| crystal | space group | case | theory | remark | result | lab value |
|---|---|---|---|---|---|---|
| Ba₂SrTi₃O₉ | Cmmm | -1% biaxial strain in the (001) plane | PBEsol | - | maximum first-shell Ba–neighbour separation r_max 2.813 angstrom; εzz (z normal to the (001) plane) 0.686 % | - |
| PbO | - | 2D form | WC | - | conduction band minimum below the vacuum level 2.0 eV | - |
| TiO₂ | P3₂21 | +0.8% biaxial strain in the (0001) plane | LAK | - | ΔE vs. the undeformed cell 0.445 meV atom⁻¹; mean biaxial stress (tension positive) 0.501 GPa | - |
| SrZnOTe | Cmcm | on the lattice of SrNiOTe | r2SCAN | - | electronic DOS in a window of about ±0.2 eV centered on the Fermi energy 0.164 states/eV per atom | - |
| PdMn₃O₇ | P2₁/m | - | PBE+U | - | E_f -1.5 eV per atom | - |
| Y₂Sc₂InN₅ | R3m | -4.5% biaxial strain in the (11-20) plane | AM05 | - | calculated minimum direct band gap 1.031 eV | - |
| chalcopyrite CdSiAs₂ | - | +3% biaxial strain in the (001) plane | PBE | doubtful: the gap is so narrow that the bands may be crossed or inverted | calculated E_gap 0.1 eV | unstrained CdSiAs2 (I-42d): band gap 1.6 eV |
| ordered Hf₀.₅Ti₀.₅NbN₂ | Pmm2 | - | PET-MAD-S 1.6 (machine-learned potential) | - | volume per atom 11 Å3/atom | - |
| YCu₂GaO₄ | P3̄m1 | on the lattice of ScCu2GaO4 | MACE-MPA-0 (machine-learned potential) | - | G_Hill 24.18 GPa; Young's modulus E in the Hill approximation 69.37 GPa; elastic modulus C11 204.6 GPa; elastic modulus C12 124.5 GPa; elastic modulus C13 149.1 GPa; elastic modulus C33 442.2 GPa | - |
| MnAs | Fm3̄m | - | PBE | - | electronic DOS in a window of about ±0.2 eV centered on the Fermi energy 0.617 states/eV per atom; average Fermi velocity 6.336 10⁵ m/s; spin polarization near the Fermi level -11.06 %; highest spin moment of any atom 3.336 μB | MnAs (NiAs type, P63/mmc): ordered moment 3.5 μB (powder, for Mn, 130 K, magnetic form factor extrapolated to zero scattering vector, neutron diffraction) |
| La₄Ni₃O₈ | I4/mmm | +1% biaxial strain in the (001) plane | CHGNet 0.3.0 (machine-learned potential) | - | ΔE vs. the undeformed cell 1.859 meV atom⁻¹; mean biaxial stress (tension positive) 2.188 GPa | - |
| ordered AlTe₀.₂₅Se₀.₅S₀.₂₅ | P3m1 | - | PBE+D3(BJ) | - | E_f -0.6 eV per atom | - |
| La2TiRuO6 | P4/mmm | - | PBE | - | volume per atom 12 Å3/atom | - |
| CrAsS₄ | - | 2D form, +0.75% biaxial strain in its plane | r2SCAN | not the ground state | ionisation energy 6.3 eV | - |
| Sn3S4Se2 | - | sheet | PBEsol | - | calculated minimum direct band gap 0.999 eV | - |
| ordered Ga₀.₇₅Al₀.₂₅As₀.₇₅Sb₀.₂₅ | Cm | - | MACE-MPA-0 (machine-learned potential) | - | volume per atom 25 Å3/atom | - |